DFT results

Calculations on CdInAlSe4 (I-4) with r2SCAN meta-GGA yield a net magnetic moment μ of 0.00 μ_B/atom.

Calculations on the (0 0 1) surface plane of CNS2F5 (P-1) with r2SCAN+rVV10 yield a surface formation energy of 0.09 J m-2.

Calculations on SrSiO3 (Pm-3m) with r2SCAN meta-GGA yield a calculated direct gap Eg^dir of 4.48 eV.

Calculations on wurtzite-derived ZnSiN2 with r2SCAN meta-GGA yield a G-modulus of 128 GPa and an E-modulus of 319 GPa.

With r2SCAN meta-GGA, we obtain for WHfSi (Pnma) a G-modulus of 119 GPa and an E-modulus of 301 GPa.

With r2SCAN meta-GGA, we obtain for Pd2MnAs (Fm-3m) a ΔHf of -0.35 eV atom⁻¹.

Calculations on Na4FeAl3O8 (P1) with r2SCAN meta-GGA yield a ρ of 2.94 g/cm^3, an energy above the convex hull of competing phases of 23 meV per atom and an atomization energy per atom of 5.19 eV atom⁻¹.

Calculations on ordered In0.75Al0.25N (I-42m) with AFQMC on cohesion (against r2SCAN) yield an auxiliary-field quantum Monte Carlo correction to the cohesive energy of 0.11 eV atom⁻¹.